* rutile GeO2 (P42/mnm), Ta on Ge's site, in its lowest form at each charge: r²SCAN (remark: not checked against measurements) lowest diagonal component of the elastic dipole tensor in its principal axes, for charge state +1 and a Fermi level at the valence band edge (positive if it swells the crystal) 9.8 eV, intermediate principal component of the defect elastic dipole in charge state +1, Fermi energy at the valence-band maximum, positive for a defect that expands the host 11.2 eV, largest principal value of the elastic dipole tensor in charge state +1 with the Fermi level at the VBM (positive for lattice expansion) 15.0 eV
* diamond cubic Si (#227), interstitial Li atom complexed with a Pt substitutional (Li_i–Pt_Si), most favourable atomic arrangement for each defect charge: DD-r2SCAN (remark: the spin is unsure) lowest diagonal component of the elastic dipole tensor in its principal axes, for charge state +1 and a Fermi level at the valence band edge (positive if it swells the crystal) -3.0 eV, intermediate principal component of the defect elastic dipole in charge state +1, Fermi energy at the valence-band maximum, positive for a defect that expands the host -2.2 eV, largest principal value of the elastic dipole tensor in charge state +1 with the Fermi level at the VBM (positive for lattice expansion) 12.4 eV
* wurtzite AlN (#186), Al-site Be complexed with Al-site Be (Be_Al–Be_Al), most favourable atomic arrangement for each defect charge: r²SCAN (remark: the pair may not be bound; not checked against measurements) lowest diagonal component of the elastic dipole tensor in its principal axes, for charge state -2 and a Fermi level at the valence band edge (positive if it swells the crystal) -21.6 eV, intermediate principal component of the defect elastic dipole in charge state -2, Fermi energy at the valence-band maximum, positive for a defect that expands the host -2.7 eV, largest principal value of the elastic dipole tensor in charge state -2 with the Fermi level at the VBM (positive for lattice expansion) -1.9 eV
* rhombohedral perovskite LaAlO3, La vacancy complexed with Al-site Si (V_La–Si_Al), most favourable atomic arrangement for each defect charge: HSE06 (remark: rough, as the host's stress is far from linear; not checked against measurements) lowest diagonal component of the elastic dipole tensor in its principal axes, for charge state -2 and a Fermi level at the valence band edge (positive if it swells the crystal) -10.9 eV, intermediate principal component of the defect elastic dipole in charge state -2, Fermi energy at the valence-band maximum, positive for a defect that expands the host -10.9 eV, largest principal value of the elastic dipole tensor in charge state -2 with the Fermi level at the VBM (positive for lattice expansion) -3.1 eV
* monoclinic ZrO2 (P21/c), Cl on O's site next to interstitial F, in its lowest form at each charge: HSE06 (remark: not checked against measurements) lowest diagonal component of the elastic dipole tensor in its principal axes, for charge state +2 and a Fermi level at the valence band edge (positive if it swells the crystal) 8.2 eV, intermediate principal component of the defect elastic dipole in charge state +2, Fermi energy at the valence-band maximum, positive for a defect that expands the host 16.3 eV, largest principal value of the elastic dipole tensor in charge state +2 with the Fermi level at the VBM (positive for lattice expansion) 28.3 eV
* monoclinic HfO2 (#14), Hf-site Ta complexed with O-site C (Ta_Hf–C_O), most favourable atomic arrangement for each defect charge: DD-r2SCAN (remark: not checked against measurements) lowest diagonal component of the elastic dipole tensor in its principal axes, for charge state -1 and a Fermi level at the valence band edge (positive if it swells the crystal) -0.9 eV, intermediate principal component of the defect elastic dipole in charge state -1, Fermi energy at the valence-band maximum, positive for a defect that expands the host 2.9 eV, largest principal value of the elastic dipole tensor in charge state -1 with the Fermi level at the VBM (positive for lattice expansion) 6.6 eV
* ZB GaAs, As-site Si complexed with Ga-site Cu (Si_As–Cu_Ga), most favourable atomic arrangement for each defect charge: DD-r2SCAN lowest diagonal component of the elastic dipole tensor in its principal axes, for charge state -1 and a Fermi level at the valence band edge (positive if it swells the crystal) -12.3 eV, intermediate principal component of the defect elastic dipole in charge state -1, Fermi energy at the valence-band maximum, positive for a defect that expands the host 1.2 eV, largest principal value of the elastic dipole tensor in charge state -1 with the Fermi level at the VBM (positive for lattice expansion) 1.2 eV
* diamond-cubic Ge (Fd-3m), vacancy of Ge next to interstitial F, in its lowest form at each charge: HSE06 lowest diagonal component of the elastic dipole tensor in its principal axes, for charge state +1 and a Fermi level at the valence band edge (positive if it swells the crystal) -8.3 eV, intermediate principal component of the defect elastic dipole in charge state +1, Fermi energy at the valence-band maximum, positive for a defect that expands the host -1.4 eV, largest principal value of the elastic dipole tensor in charge state +1 with the Fermi level at the VBM (positive for lattice expansion) 7.0 eV
* C-type Y2O3, Y-site Zr complexed with Y-site Ca (Zr_Y–Ca_Y), most favourable atomic arrangement for each defect charge: HSE06 (remark: the supercell may bias an open shell's anisotropy; not checked against measurements) lowest diagonal component of the elastic dipole tensor in its principal axes, for charge state +1 and a Fermi level at the valence band edge (positive if it swells the crystal) -5.8 eV, intermediate principal component of the defect elastic dipole in charge state +1, Fermi energy at the valence-band maximum, positive for a defect that expands the host -3.0 eV, largest principal value of the elastic dipole tensor in charge state +1 with the Fermi level at the VBM (positive for lattice expansion) -1.8 eV
* cubic Sc2O3 (#206), Sc vacancy complexed with Sc-site La (V_Sc–La_Sc), in the lowest-energy configuration along its migration path: r²SCAN (remark: a rival form or path lies close; not checked against measurements) lowest diagonal component of the elastic dipole tensor in its principal axes, for charge state -3 and a Fermi level at the valence band edge (positive if it swells the crystal) 19.2 eV, intermediate principal component of the defect elastic dipole in charge state -3, Fermi energy at the valence-band maximum, positive for a defect that expands the host 30.2 eV, largest principal value of the elastic dipole tensor in charge state -3 with the Fermi level at the VBM (positive for lattice expansion) 31.8 eV
* wurtzite ZnO (P63mc), N on O's site next to interstitial Zn, in its lowest form at each charge: DD-r2SCAN (remark: not checked against measurements) lowest diagonal component of the elastic dipole tensor in its principal axes, for charge state +2 and a Fermi level at the valence band edge (positive if it swells the crystal) 13.3 eV, intermediate principal component of the defect elastic dipole in charge state +2, Fermi energy at the valence-band maximum, positive for a defect that expands the host 16.8 eV, largest principal value of the elastic dipole tensor in charge state +2 with the Fermi level at the VBM (positive for lattice expansion) 18.5 eV
* hexagonal GaN, N-site O complexed with Ga-site Mn (O_N–Mn_Ga), most favourable atomic arrangement for each defect charge: HSE06 (remark: not checked against measurements) lowest diagonal component of the elastic dipole tensor in its principal axes, for charge state +1 and a Fermi level at the valence band edge (positive if it swells the crystal) -4.3 eV, intermediate principal component of the defect elastic dipole in charge state +1, Fermi energy at the valence-band maximum, positive for a defect that expands the host 5.1 eV, largest principal value of the elastic dipole tensor in charge state +1 with the Fermi level at the VBM (positive for lattice expansion) 6.4 eV